r2SCAN run on O vacancy with added 2 H near the interface of amorphous Al2O3 on ZnO(11-20), 0.5 Å deep in a-Al₂O₃, measured from interface 1 (remark: one site in one model; a lower structure may be missing; the passivant doesn't stay bonded at the defect; not checked against measurements) finished: binding energy w.r.t. 2 gas-phase H atoms (positive when bound), Fermi level at the valence band edge of ZnO = 5.60 eV
HISS run on V_N–2H complex near the Al₂O₃/GaN(0001) interface, in the GaN, 6.2 Å away from interface 2 with Al₂O₃, nitrogen face (0001̄) (remark: one site in one model; the passivant doesn't stay bonded at the defect; not checked against measurements) finished: energy released on binding 2 free H atoms at constant charge +3 = 5.20 eV, binding energy w.r.t. 2 gas-phase H atoms (positive when bound), Fermi level at the valence band edge of GaN = 5.20 eV
HISS run on complex of one oxygen vacancy and 2 hydrogen atoms near the m-HfO₂(001)/a-SiO₂ interface, 6.2 Å deep in a-SiO₂, measured from interface 1 (remark: one site in one model; not checked against measurements) finished: energy released on binding 2 free H atoms at constant charge 0 = 5.04 eV, binding energy (positive if bound) relative to 2 free H atoms (Fermi level at the CBM of monoclinic HfO2) = 5.04 eV
r2SCAN run on a Ga vacancy with added 2 H near the interface of Al2SiO5 on GaN(0001), 3.5 Å into the GaN from interface 1, the Ga face, (0001), of GaN against Al2SiO5 (remark: one site in one model; the defect moves or rebonds away from this site; includes a wider rearrangement of the stack; an unsure charge correction; not checked against measurements) finished: energy released on binding 2 free H atoms at constant charge +4 = 7.52 eV, energy released on binding 2 free H atoms at constant charge +3 = 7.54 eV, energy released on binding 2 free H atoms at constant charge +2 = 7.29 eV, binding energy w.r.t. 2 gas-phase H atoms (positive when bound), Fermi level at the valence band edge of GaN = 7.52 eV
HISS run on an O vacancy with added 2 H near the interface of amorphous Al2O3 on amorphous SiO2, 2.6 Å into the amorphous Al2O3 from interface 1 (remark: one site in one model; the passivant doesn't stay bonded at the defect; not checked against measurements) finished: energy released on binding 2 free H atoms at constant charge +1 = 3.89 eV
HSE06 run on indium vacancy with 2 incorporated hydrogen atoms near the interface of amorphous HfO₂ on amorphous In₂O₃, 0.8 Å deep in a-In₂O₃, measured from interface 1 (remark: one site in one model; not checked against measurements) finished: energy released on binding 2 free H atoms at constant charge +1 = 8.84 eV, energy released on binding 2 free H atoms at constant charge -1 = 9.33 eV, total detachment energy of 2 H to free atoms, Fermi level at the conduction band edge of amorphous In₂O₃ = 8.10 eV